DFT results

Ge2SeTe (R3m), (11-20) surface, 6.1 Å film by LDA → ionization energy 5.19 eV
cubic ScZrZn2 (Fm-3m), (110) face, thickness t = 11.6 Å by HSE12s+SOC → near-Fermi-level density of states (DOS, window half-width ≈ 0.2 eV) 0.657 states/eV per atom
hexagonal ZrPdSi (P-62m) by HSE06 → near-Fermi-level density of states (DOS, window half-width ≈ 0.2 eV) 0.313 states/eV per atom
tetragonal Nb3Cu2 (I4/mmm), vanadium substituting for Nb (next to 2 Cu and 12 Nb), 1 out of 15 by r2SCAN → a-axis lattice constant 3.263 Å, c 14.50 Å, ⟨d⟩ from the doped site to its 14 NNs 2.931 Å, atomic volume change ΔΩ/Ω0 -1.323 %
tetragonal Ga2Te5 (I4/m), W_Te center (4-fold site), 1 out of 20 by r2SCAN → total magnetic moment per cell 4 μB, largest atomic spin magnetic moment 2.922 μB
cubic MoCo2Al (Fm-3m), Mo_Co[0] center, 32-atom cell, μi = μi(pure element) by BEEF-vdW → energy of formation 0.43 eV
rhombohedral Ta6Al7 (R-3m) by PET-OMat-S (machine-learned potential) (remark: without LO-TO splitting) → highest Γ-point phonon frequency 509 cm⁻¹
In4AlP3Sb2 (I-4m2), (100) surface, 6.4 Å film by HSE06 → surface energy σ 0.63 J/m^2
trigonal NaGeBiTe3 (P3m1), V_Bi[0] center, 24 atoms/cell by r2SCAN → average outward displacement of the defect's nearest neighbors 0.005 Å, maximum host-atom displacement Δr_max 0.454 Å
Ir3Sn4, slab model of the (10-11) surface, about 7 Å thick, with lead in place of the outermost tin by BEEF-vdW → WF 4.15 eV
orthorhombic CuIrGeS4 (Imma), Ir_Ge[0] center, 28 atoms/cell by PBEsol (remark: doubtful) → total magnetic moment per cell 0.101 μB, largest atomic spin magnetic moment 0.009 μB
orthorhombic Sc2Te3 (Immm), (010) face, thickness t = 17.3 Å by r2SCAN → E_vac − E_CBM 4.48 eV